Simulation summary

Task: estimate the r2SCAN meta-GGA result for an O atom (bonded to 1 In and 3 Zn; 3.28 Å from the defect) at interstitial H (charge +1; as a hydroxyl; nearest metals In at 2.6 Å, In at 2.6 Å, Ga at 2.8 Å, Zn at 3.4 Å and In at 3.5 Å) in low-density a-InGaZnO4 (ρ = 4.75 g/cm³) (remark: such values missed their lab check; a learned potential made the glass).
Answer: quadrupole coupling C_Q of ¹⁷O 2.17 MHz and field-gradient asymmetry η 0.67

Task: estimate the LAK on r²SCAN geometries result for an O atom (bonded to 2 In and 2 Zn; 3.74 Å from the defect) at interstitial H (charge -1; as a hydroxyl; nearest metals In at 2.6 Å, In at 2.7 Å, In at 2.7 Å, Zn at 2.9 Å and Zn at 3.1 Å) in amorphous In-Zn oxide (In:Zn = 1:1) (remark: such values missed their lab check; a learned potential made the glass; metals trap two of the electrons, and in HSE06 such forms are almost never as stable as charge +1; includes a lasting rearrangement of the glass).
Answer: quadrupole coupling C_Q of ¹⁷O 1.92 MHz

Q: What does r²SCAN with semicore states give for an O atom (bonded to 2 Ga and 1 Zn at 1.83 to 2.02 Å) in non-crystalline In–Ga–Zn oxide with [In]:[Ga]:[Zn] = 1:2:1 (melt-quench model no. 2, without defects) (remark: such values missed their lab check; a learned potential made the glass)?
A: The quadrupole coupling C_Q of ¹⁷O is 4.59 MHz.

Q: What does LAK on r²SCAN geometries give for an O atom (bonded to 3 Ga; 2.86 Å from the defect) at an O vacancy holding one H (charge +1; as H on metal; the missing O was bonded to 3 Ga; nearest metals Ga at 1.7 Å, Ga at 1.9 Å, Ga at 2.1 Å, Ga at 3.3 Å and Ga at 3.4 Å) in amorphous Ga2O3 (remark: such values missed their lab check; a learned potential made the glass)?
A: The quadrupole coupling C_Q of ¹⁷O is 6.12 MHz.